Formula & Space group & Method & B$_{0}$ [GPa] \\
\hline
MoIr2Co & Ama2 & PET-OMat-S (machine-learned potential) & 281 \\
PbBi2O4 & C2/m & MACE-MPA-0 (machine-learned potential) & 42 \\
Al5 Ru2 Ti1 & #47 & PBEsol & 159 \\
Au3TaS3Te & R3m & MACE-MPA-0 (machine-learned potential) & 20 \\
Pb3 S6 Sn2 Zn1 & #12 & r²SCAN & 36 \\
Cu1 S2 Zn1 & #156 & SevenNet-l3i5 (machine-learned potential) & 76 \\
Ir1 Ni3 Si4 Zr2 & #115 & PET-OMat-S (machine-learned potential) & 176 \\
Cd3 Se1 Sn1 Te3 & #38 & PET-MAD-S 1.6 (machine-learned potential) & 34 \\
Fe1 Pd2 Pt1 & #156 & SevenNet-l3i5 (machine-learned potential) & 182 \\
full-Heusler Co$_{2}$FeIn & - & PBEsol & 185 \\
Mn1 Pd7 & #166 & PET-OMat-S (machine-learned potential) & 145 \\
ScIr2Ga & Fm-3m & LDA & 231 \\
Co1 Pt1 Ti4 & #123 & MACE-MPA-0 (machine-learned potential) & 173 \\
Ge1 Te3 & #123 & PBEsol & 57 \\
Fe5SnAl4 & P4/mmm & SevenNet-l3i5 (machine-learned potential) & 176 \\
Cs2 La2 S1 Se3 & #156 & SevenNet-l3i5 (machine-learned potential) & 29 \\
Pb3Si & Pmma & MACE-MPA-0 (machine-learned potential) & 34 \\
Cd1 Pb3 Te4 & #166 & PBEsol & 48 \\
Ba2 Co1 O6 Ru1 & #225 & MACE-MPA-0 (machine-learned potential) & 118 \\
C6 N4 & #215 & r2SCAN+D3(BJ) & 339 \\
As2 In5 N1 P2 & #160 & PET-OMAD-S (machine-learned potential) & 65 \\
Al1 Ga1 S2 & #187 & r2SCAN+D3(BJ) & 35 \\
Al1 Cu1 Ru2 & #123 & PBEsol & 233 \\
Ce1 I2 O1 & #160 & SevenNet-l3i5+D3(BJ) (machine-learned potential) & 37 \\
Ag3 Al2 Sr1 & #191 & r²SCAN & 73 \\
Al3 In1 Se4 & #186 & MACE-MPA-0+D3(BJ) (machine-learned potential) & 32 \\
Mn1 Pd2 & #12 & SevenNet-0 (machine-learned potential) & 107 \\
Hg2 Se5 Zn3 & #160 & Stillinger-Weber (force field) & 61 \\
Co2 Ni2 Pt3 & #160 & EAM (force field) & 201 \\
Nb2MoGe2 & P4/mbm & r²SCAN & 197 \\
Li8 O8 Pb1 Sn1 & #38 & MACE-MPA-0 (machine-learned potential) & 73 \\
Cs4 Hg1 P2 & #166 & PBEsol & 14 \\